crystal & case & method & remark & result \\
\hline
low-cristobalite SiO₂(101) carrying 4.9 single (Q³) SiOH groups per 100 Å² & reaction O-GeH3* + H2O → O-GeH2(OH)* + H2 (co-reactant's ligand exchange; following O-H* + Ge2H6 → O-GeH3* + GeH4; the grafted Ge is bonded to one O of the surface; GeH3 = germyl), in-plane supercell area of 1.63 nm² & transition-state theory on rev-vdW-DF2//r2SCAN+rVV10 & r2SCAN+rVV10 missed its lab check on barriers & log10 of the first-order rate constant in s⁻¹ for barrier crossing from the adsorbed state at 300 °C -3.4; log10 of the first-order rate constant in s⁻¹ for barrier crossing from the adsorbed state at 400 °C -1.5 \\
monoclinic zirconium oxide & Mg_{Zr}-Nb_{Zr} pair, most stable configuration of each charge state & DFT-r2SCAN & its two charges lie on unlike sites or axes; not checked against measurements & (-/2-) charge transition level above the VBM 3.65 eV; pressure coefficient of ε(-1/-2) − EV 21 meV/GPa; pressure coefficient of the (-1/-2) transition level relative to the conduction band, as depth below the CBM -20 meV/GPa \\
non-crystalline GeS₂ & reaction Ge-S + NH3 → Ge-NH2 + H-S of one molecule with one Ge-S bond, attack on Ge bonded to 2 S, cleaving one 2.42 Å bond to S that bridges 2 Ge at 89°, site chosen for low product energy & r2SCAN+rVV10 & barely checked against measurements; a learned potential made the glass; probably about 0.2 eV too low, to judge by coupled cluster on molecules; the highest of 2 saddles & activation energy Ea from the lowest-energy pre-reaction state at the bond 0.92 eV \\
bare W(110) surface & C atom (in CO; bonded to O, and to 3 W of the surface) of the adsorbed product of the step Ni(CO)4 → Ni(CO)3* + CO*, coverage 0.88 × 10¹⁴ cm⁻² & r2SCAN ΔSCF on r2SCAN+rVV10 geometries & not checked against measurements; the product may have lower forms & C 1s CLS with the bare substrate's work function added, vs. gaseous Ni(CO)₄ (C site bonded to O and Ni) -4.29 eV; initial-state part of the C 1s shift (relative to C bonded to O and Ni in gaseous Ni(CO)4, after adding the adsorbate-free surface's work function) -0.43 eV; final-state (screening) part of the C 1s shift (relative to C bonded to O and Ni in gaseous Ni(CO)4, after adding the adsorbate-free surface's work function) -3.86 eV \\